DFT results

r²SCAN predicts that Ta$_2$Ir$_8$Si(001) surface (P4/mmm, No. 123) has a specific surface energy of 2.42 J/m^2.
r²SCAN predicts that Cu$_2$Au$_2$O$_3$ (I4$_1$/amd, No. 141) has a D$_{calc}$ of 10.14 g/cm3, an energy relative to competing phases of 57 meV per atom and a cohesive energy per atom of 3.75 eV per atom.
r²SCAN gives In$_6$Zr$_9$N$_{13}$ (P$\bar{3}$m1, No. 164) a volume per atom of 15.3 Å3/atom.
r²SCAN predicts that Os2Al3 (I4/mmm) has a shear modulus G of 131 GPa and a Young's modulus of elasticity of 328 GPa.
r²SCAN predicts that double perovskite Ba$_2$DyTaO$_6$ (I4/m, No. 87) (remark: 4f levels left out) has a calculated minimum direct band gap of 4.09 eV.
r²SCAN gives Rb$_3$VO$_4$(010) surface (Pnma, No. 62) a specific surface energy of 0.34 J/m^2.
r2SCAN+rVV10 predicts that Rb$_2$Ba$_5$F$_{12}$ (R$\bar{3}$m, No. 166) has a volume per atom of 20.7 Å3/atom.
r²SCAN predicts that Ti$_4$Au$_2$SiC$_2$ (R3m, No. 160) has a volume per atom of 13.9 Å3/atom.
the study of a defect in HSE06 (on r2SCAN's structures) gives oxygen-site fluorine in NaBO$_2$ (R$\bar{3}$c, No. 167) a dopant donor ionisation energy from the conduction-band edge calculated with HSE06 of 1.51 eV, a defect acceptor charge transition level (CTL) relative to E$_V$ from the HSE06 hybrid functional of 4.53 eV and a HSE06 energy separation between the deepest defect level and the nearest band edge of 1.51 eV.
SCAN gives corundum-type V$_2$O$_3$ (R$\bar{3}$c, No. 167) (remark: the magnetic order is undecided) a largest site-resolved magnetic moment of 1.40 Bohr magnetons and a μ$_{0M}$ of 0.00 T. Experimentally, it has an ordered moment of 1.2 μB (for V).
r²SCAN predicts that SrCuRhS$_3$ (P$\bar{3}$1m, No. 162) has a shear modulus G of 42 GPa and a Young's modulus of elasticity of 110 GPa.
r2SCANh predicts that CuBS$_2$ (I$\bar{4}$2d, No. 122) has a net magnetization of 0.00 μB/atom.
r²SCAN predicts that Y$_3$O$_2$ (Immm, No. 71) has a net magnetization of 0.00 μB/atom.
r²SCAN predicts that HgCd$_2$O$_3$ (R$\bar{3}$m, No. 166) has a D$_{calc}$ of 8.68 g/cm3, an energy relative to competing phases of 7 meV per atom and a cohesive energy per atom of 2.83 eV per atom.
PBEsol gives Sc$_2$Ni$_2$In (Cmmm, No. 65) a shear modulus G of 41 GPa and a Young's modulus of elasticity of 108 GPa.
r²SCAN gives Ba$_4$Ge$_3$O$_{10}$ (C2, No. 5) a shear modulus G of 26 GPa and a Young's modulus of elasticity of 67 GPa.
r2SCAN+rVV10 predicts that Ba$_2$Sr$_2$Bi$_2$I (R$\bar{3}$m, No. 166) (remark: the magnetic order is undecided) has a largest site-resolved magnetic moment of 0.04 Bohr magnetons, a μ$_{0M}$ of 0.02 T and a Fermi-level spin polarization magnitude of 10 %.
r²SCAN gives Al$_4$SiC$_4$ (Pnnm, No. 58) a D$_{calc}$ of 3.05 g/cm3 and a cohesive energy per atom of 5.71 eV per atom. When Al4SiC4 (hexagonal, P63mc) is measured, the density is 3.03 g/cm³.
r²SCAN predicts that MnCu$_3$As$_2$ (Pmma, No. 51) has a largest site-resolved magnetic moment of 3.95 Bohr magnetons, a μ$_{0M}$ of 0.00 T, a Fermi-level spin polarization magnitude of 0.00 % and a magnetic energy difference ΔE = E$_{other}$ − E$_{FM}$ (lowest-energy other order) of -67.8 meV per magnetic atom.
r²SCAN gives HfNi(101) surface (Pnma, No. 62) (spin-unpolarized) an electron work function of 3.87 eV.
HSE06 gives Nb$_3$VO$_{10}$ (P$\bar{4}$, No. 81) a calculated energy band gap of 3.53 eV.
HSE06 predicts that In$_2$Al(BO$_3$)$_3$ (P$\bar{3}$c1, No. 165) has a volume per atom of 9.6 Å3/atom.
r²SCAN gives Zr3Fe5Al (C2/m) a volume per atom of 15.2 Å3/atom.
PBEsol gives the (101) surface of FeB-type YPt (Pnma) a specific surface energy of 1.35 J/m^2.
r2SCAN+rVV10 gives RbLaZn2Sb2O (P4/nmm) a compression modulus of 40 GPa.
HSE06 predicts that pyrochlore In$_2$Ge$_2$O$_7$ has a calculated minimum direct band gap of 3.09 eV and a calculated fundamental gap including spin–orbit effects of 3.06 eV. As measured, In2Ge2O7 (C2/m) has a band gap of 4.43 eV.
r²SCAN gives SmMgGe (P4/nmm, No. 129) (remark: 4f moments left out) a net magnetization of 0.29 μB/atom.
r2SCAN+rVV10 gives Ca3Sn2As2Se2 (R-3m) an enthalpy of formation of -1.37 eV per atom.
the study of adsorption in the RPA (on RPBE's orbitals and structures) gives ZrIrSi(010) surface (Pnma, No. 62) (sites: 2) a RPA energy of CO bound to a single surface atom minus that at its lowest-energy other site of 0.17 eV.
a learned potential, on a structure that the potential relaxed and DFT didn't gives Cu$_7$Sn$_6$Bi$_2$ (P$\bar{3}$m1, No. 164) a V$_{MLIP}$ (MLIP-relaxed geometry, not DFT-relaxed) of 19.84 Å3/atom, a formation energy from a machine-learning potential on its own relaxed structure without DFT relaxation of -0.002 eV per atom and a MLIP energy above competing phases (MLIP-relaxed structure, no DFT relaxation) of 39 meV per atom.
r²SCAN predicts that TcC (P$\bar{6}$m2, No. 187) has a net magnetization of 0.00 μB/atom.
r²SCAN predicts that Fe$_3$Co$_3$B$_2$Te (P4$_2$/mcm, No. 132) has an enthalpy of formation of -0.10 eV per atom.